{"compound": "Rb2CaUS4", "space_group": "P2/m", "method": "r2SCAN+rVV10 shifted to the HSE06 gap", "calculated absorption onset energy minus bandgap [eV]": 0.33, "optical absorption edge at 10 μm⁻¹ (direct transitions only) [eV]": 3.31, "coefficient of direct absorption for 589 nm light [per μm]": 0.00, "ideal PCE at 0.5 μm absorber thickness (direct transitions only) [%]": 5.2}
{"compound": "ordered Ba₀.₅Ca₀.₅RuO₄", "space_group": "R-3", "method": "r2SCAN shifted to the HSE06 gap", "calculated absorption onset energy minus bandgap [eV]": 0.08, "optical absorption edge at 10 μm⁻¹ (direct transitions only) [eV]": 2.78, "coefficient of direct absorption for 589 nm light [per μm]": 0.00, "ideal PCE at 0.5 μm absorber thickness (direct transitions only) [%]": 8.2}
{"compound": "Na₂AgPtO₄", "space_group": "P2/m", "method": "r2SCAN shifted to the HSE06 gap", "calculated absorption onset energy minus bandgap [eV]": 0.17, "optical absorption edge at 10 μm⁻¹ (direct transitions only) [eV]": 1.97, "ideal PCE at 0.5 μm absorber thickness (direct transitions only) [%]": 22.9}
{"compound": "Na₂PmDyTe₄", "space_group": "P2/m", "method": "r2SCAN+rVV10 shifted to the HSE06 gap", "remark": "4f levels left out", "calculated absorption onset energy minus bandgap [eV]": 1.01, "optical absorption edge at 10 μm⁻¹ (direct transitions only) [eV]": 2.81, "coefficient of direct absorption for 589 nm light [per μm]": 0.099, "ideal PCE at 0.5 μm absorber thickness (direct transitions only) [%]": 7.6}
{"compound": "Sr3Ce2PuN6", "space_group": "C2/m", "method": "r2SCAN shifted to the HSE06 gap", "calculated absorption onset energy minus bandgap [eV]": 0.03, "optical absorption edge at 10 μm⁻¹ (direct transitions only) [eV]": 1.87, "coefficient of direct absorption for 589 nm light [per μm]": 14, "ideal PCE at 0.5 μm absorber thickness (direct transitions only) [%]": 31.0}
{"compound": "C32H32ClN4O4Ru2", "space_group": "I-4", "method": "r2SCAN+rVV10 shifted to the HSE06 gap", "calculated absorption onset energy minus bandgap [eV]": 0.31, "optical absorption edge at 10 μm⁻¹ (direct transitions only) [eV]": 2.65, "coefficient of direct absorption for 589 nm light [per μm]": 0.00, "ideal PCE at 0.5 μm absorber thickness (direct transitions only) [%]": 4.9}
{"compound": "BaCuInS3", "space_group": "Cmcm", "method": "r2SCAN shifted to the HSE06 gap", "calculated absorption onset energy minus bandgap [eV]": 0.14, "optical absorption edge at 10 μm⁻¹ (direct transitions only) [eV]": 2.60, "coefficient of direct absorption for 589 nm light [per μm]": 4.5, "ideal PCE at 0.5 μm absorber thickness (direct transitions only) [%]": 28.4}
{"compound": "SiAsSe₃", "space_group": "R-3", "method": "r2SCAN+rVV10 shifted to the HSE06 gap", "calculated absorption onset energy minus bandgap [eV]": 0.44, "optical absorption edge at 10 μm⁻¹ (direct transitions only) [eV]": 2.58, "coefficient of direct absorption for 589 nm light [per μm]": 0.65, "ideal PCE at 0.5 μm absorber thickness (direct transitions only) [%]": 16.5}
{"compound": "Ag₂PdRuF₈", "space_group": "P-1", "method": "r2SCAN shifted to the HSE06 gap", "calculated absorption onset energy minus bandgap [eV]": 0.01, "optical absorption edge at 10 μm⁻¹ (direct transitions only) [eV]": 2.83, "coefficient of direct absorption for 589 nm light [per μm]": 0.00, "ideal PCE at 0.5 μm absorber thickness (direct transitions only) [%]": 17.7}
{"compound": "Pt(HF₂)F₄", "space_group": "C2/m", "method": "r2SCAN+rVV10 shifted to the HSE06 gap", "calculated absorption onset energy minus bandgap [eV]": 0.01, "optical absorption edge at 10 μm⁻¹ (direct transitions only) [eV]": 2.21, "coefficient of direct absorption for 589 nm light [per μm]": 1.2, "ideal PCE at 0.5 μm absorber thickness (direct transitions only) [%]": 15.6}
{"compound": "Pa₂Br₅", "space_group": "P2₁/m", "method": "r2SCAN+rVV10 shifted to the HSE06 gap", "calculated absorption onset energy minus bandgap [eV]": 0.16, "optical absorption edge at 10 μm⁻¹ (direct transitions only) [eV]": 1.43, "coefficient of direct absorption for 589 nm light [per μm]": 29, "ideal PCE at 0.5 μm absorber thickness (direct transitions only) [%]": 27.1}
{"compound": "CuAlP₂Se₆", "space_group": "R3", "method": "r2SCAN+rVV10 shifted to the HSE06 gap", "calculated absorption onset energy minus bandgap [eV]": 0.10, "optical absorption edge at 10 μm⁻¹ (direct transitions only) [eV]": 2.94, "coefficient of direct absorption for 589 nm light [per μm]": 0.00, "ideal PCE at 0.5 μm absorber thickness (direct transitions only) [%]": 14.1}
{"compound": "monoclinic As2Se3", "space_group": "P21/c", "method": "r2SCAN+rVV10 shifted to the HSE06 gap", "calculated absorption onset energy minus bandgap [eV]": 0.31, "optical absorption edge at 10 μm⁻¹ (direct transitions only) [eV]": 2.51, "coefficient of direct absorption for 589 nm light [per μm]": 0.00, "ideal PCE at 0.5 μm absorber thickness (direct transitions only) [%]": 14.1}
{"compound": "KTiBr₃", "space_group": "P1", "method": "r2SCAN+U+rVV10 shifted to the HSE06 gap", "calculated absorption onset energy minus bandgap [eV]": 1.09, "optical absorption edge at 10 μm⁻¹ (direct transitions only) [eV]": 4.32, "coefficient of direct absorption for 589 nm light [per μm]": 0.00, "ideal PCE at 0.5 μm absorber thickness (direct transitions only) [%]": 1.8}
{"compound": "Mg₂(O₂)F₅", "space_group": "Cmmm", "method": "r2SCAN shifted to the HSE06 gap", "calculated absorption onset energy minus bandgap [eV]": 0.03, "optical absorption edge at 10 μm⁻¹ (direct transitions only) [eV]": 2.46, "coefficient of direct absorption for 589 nm light [per μm]": 0.00, "ideal PCE at 0.5 μm absorber thickness (direct transitions only) [%]": 17.1}
{"compound": "Sb3AsS6", "space_group": "P21/m", "method": "r2SCAN+rVV10 shifted to the HSE06 gap", "calculated absorption onset energy minus bandgap [eV]": 0.17, "optical absorption edge at 10 μm⁻¹ (direct transitions only) [eV]": 1.73, "coefficient of direct absorption for 589 nm light [per μm]": 9.1, "ideal PCE at 0.5 μm absorber thickness (direct transitions only) [%]": 23.2}